Computed values

Q: What does r2SCAN+rVV10 give for a C atom (bonded to 3 H and C; one of 3 alike) of intact adsorbed dicobalt hexacarbonyl tert-butylacetylene on hydroxylated m-ZrO₂(1̄11) at a bridging OH coverage of 4.5 nm⁻² (coverage 0.75 per nm²) (remark: at best metastable, as a reacted form is lower)?
A: The bond length d(C-H) is 1.09 angstrom, the d_C-C is 1.54 angstrom and the height h above the top non-H atom of the adsorbate-free slab is 3.5 angstrom.

Q: What does r2SCAN on HSE06 geometries give for the S–Na complex (S(O)–Naᵢ) in alpha-quartz SiO₂ [No. 154] (charge 0, spin 1/2, about C1 symmetry, nucleus: Na with 5 O at 2.17 to 2.59 Å and 1 S at 2.69 Å, part of the defect, 2.85 Å from the atom with the most spin)?
A: The ²³Na NQCC is -4.97 MHz and the site spin magnetisation (Voronoi-cell integration) is 0.002 electrons.